When In3Ga2AlN6 [P3m1, #156] is calculated with GGA-PBEsol, the lattice constant a is 3.338 Å and the lattice constant c is 16.45 Å. We ran GGA-PBE on Sn substituting for Al (site 1 of 2) in InAl2As3 [P3m1] (under -1% of biaxial strain in the (0001) plane ({111} on the underlying cubic axes), 1 in 8) and found that its substitution energy is 1.6 eV. We ran GGA-PBEsol on a Bi dopant on a Ge site in A15 Nb3Ge [Pm-3n, #223] (doped with 25% bismuth) (remark: doubtful) and found that its density of states within about 0.4 eV of the Fermi level is 0.887 states/eV per atom. We ran GGA-PBEsol on neutral antisite Ga on the In sublattice (site 1 of 2) in InGa2AsSb2 [Cm, #8] (36-atom host supercell) and found that its mean outward shift of the defect site's first shell of neighbours is -0.131 Å and its largest shift of a host atom is 0.151 Å. We ran RPBE on the (100) KAg2SbTe4 surface [I-42m, #121] (t_film = 7.3 Å) and found that its electron affinity is 3.5 eV. When Cd4Se3S [Pm-3m, #221] is calculated with GGA-PBEsol, the density of states within about 0.4 eV of the Fermi level is 0.136 states/eV per atom. We ran PBE+D3 on the neutral S vacancy in Sb2SSeI2 [Pmn2_1, #31] (24-atom supercell, elemental reference states) and found that its formation energy is 1.4 eV. We ran rVV10 on a neutral Sb vacancy (next to 6 Se) in GeSb2Se2Te2 [R3m] (28-atom cell, from the pure elements) and found that its formation energy is 1.3 eV.